First-principles data

atomic I adsorbed on Rh(111)
functional: r2SCAN+rVV10//rev-vdW-DF2
remark: the same calculation in rev-vdW-DF2 missed its lab check; the slab's lower magnetic state isn't used
E_ads (negative if bound): -3.62 eV
reaction energy of formation from gaseous HI and gaseous H2: -2.53 eV

4H-silicon carbide, Y incorporated on the C sublattice, Wyckoff 2a site, 4-fold coordinated by Si, mean neighbour distance 1.89 Å
functional: DD-RSH-CAM
remark: a further charge may be stable; this method missed its lab check
minimum stable charge state: -1 e

a shorted capacitor of tetragonal (P4mm) PbTiO3 (001) between Ir-ended IrAl(001) electrodes, 16 cation planes thick, ending in TiO2 below and PbO above, CsCl-type IrAl strained to fit the film, abrupt single-domain model, polarized toward the top interface, planes counted from the interface that the polarization points away from
functional: r2SCAN+rVV10
remark: not checked against measurements; the electrode is strained by up to 8.3%
electronic density of states D(EF) in cation layer 7: 7.9e-06 per eV per cation
electronic density of states D(EF) in cation layer 8: 2.9e-07 per eV per cation
electronic density of states D(EF) in cation layer 9: 2.7e-06 per eV per cation
electronic density of states D(EF) in cation layer 10: 6.7e-07 per eV per cation
electronic density of states D(EF) in cation layer 11: 4.4e-05 per eV per cation
electronic density of states D(EF) in cation layer 12: 2.6e-05 per eV per cation

monoclinic zirconia [P21/c], interstitial H atom adjacent to an O interstitial, charge 0, spin 1/2, about C1 symmetry, nucleus: Zr with 8 O at 2.06 to 2.31 Å, 2.2 Å from the atom with the most spin
functional: DD-PBE0 on HSE06 geometries
remark: this charge is never the stable one; the isotropic part is numerically unsure by about 3 MHz; the isotropic part lacks core polarization
isotropic ⁹¹Zr HFCC: 14.3 MHz

W_6 supported on non-terminated Si(100) with a p(2×2) buckled-dimer structure, unreacted adsorbed state
functional: HSE06+D3(BJ)//r2SCAN+rVV10
remark: the same calculation in r2SCAN+rVV10 missed its lab check; an atom lies within the surface; rests on an intact structure that is metastable against reacting with the surface; the program warned about an electronic state; the flat form isn't level
energy of the heaped or upright form less the flat-lying form: -1.45 eV

single gas-phase pair of neutral Cs and Bi atoms, pair energy minus the sum of the isolated-atom energies, lowest state found
functional: scalar-relativistic Hartree-Fock
remark: not checked against measurements; lacks spin-orbit coupling, which matters here
E_int at R = 2 Å: 13.22 eV
E_int at R = 2.2 Å: 7.354 eV
E_int at R = 2.4 Å: 4.350 eV
E_int at R = 2.6 Å: 2.689 eV
E_int at R = 2.8 Å: 1.366 eV
E_int at R = 3 Å: 0.626 eV

amorphous In-Ga-Zn oxide (In:Ga:Zn = 2:1:1), O atom (bonded to 2 In, 1 Ga and 1 Zn; 3.19 Å from the defect) at interstitial H (charge -1; as a hydroxyl; nearest metals Ga at 2.4 Å, Zn at 2.5 Å, In at 2.6 Å, Zn at 2.7 Å and Ga at 3.1 Å)
functional: LAK on r2SCAN geometries
remark: such values missed their lab check; a learned potential made the glass; metals trap two of the electrons, and in HSE06 such forms are almost never as stable as charge +1; includes a lasting rearrangement of the glass
nuclear quadrupole coupling constant C_Q of ¹⁷O: 2.02 MHz

bare Ru(0001) surface relative to amorphous SiO2 with 4.1 OH nm⁻², initial uptake of tetrakis(dimethylamido)titanium after the inhibitor bis(dimethylamino)dimethylsilane (100 Pa; a layer with a one-molecule gap in each cell wherever it stays), p_precursor = 10 Pa
functional: transition-state theory on optB88-vdW//r2SCAN+rVV10 (no better than guessing on published processes)
remark: r2SCAN+rVV10 missed its lab check on sticking probabilities; first steps on ideal surfaces, not a film's selectivity; one patch of a glass that a learned potential made; the slab has a lower form; this approach missed its lab check on selectivity; uptake on Ru(0001) may be too high; uptake on SiO2 may be too high
log10 of the ratio of the uptake rate on Ru(0001) to that on SiO2 at 150 °C: -2.2
log10 of the ratio of the uptake rate on Ru(0001) to that on SiO2 at 250 °C: -3.8
log10 of the ratio of the uptake rate on Ru(0001) to that on SiO2 at 350 °C: -4.7